First-principles data

r2SCAN meta-GGA predicts that an O atom (bonded to 4 In at 2.11 to 2.36 Å) in amorphous In-Ga-Zn oxide (In:Ga:Zn = 3:1:1) (defect-free, quenched sample 1) (remark: such values missed their lab check; a learned potential made the glass) has a quadrupole coupling C_Q of ¹⁷O of 2.90 MHz and a field-gradient asymmetry η of 0.54.

PBEsol ΔSCF on HSE06 geometries gives an O atom (bonded to 1 Ga at 1.89 Å, 2 Zn at 2.05 to 2.06 Å and 1 In at 2.29 Å; 2.5 Å from the defect's centre; 5.7 Å into the amorphous InGaZnO4 from the interface) at an O vacancy (charge 0; 6.4 Å into the amorphous InGaZnO4 from the interface) in a stack of all-amorphous Al₂O₃-on-InGaZnO₄ stack (remark: atoms' shifts narrowly missed their lab check; one small model of the interface) a core-level O 1s binding-energy shift (relative to the mean line inside the amorphous InGaZnO4 without the defect) of 0.14 eV, an initial-state part of the O 1s shift (relative to the mean line inside the amorphous InGaZnO4 without the defect) of 0.35 eV and a final-state (screening) part of the O 1s shift (relative to the mean line inside the amorphous InGaZnO4 without the defect) of -0.21 eV.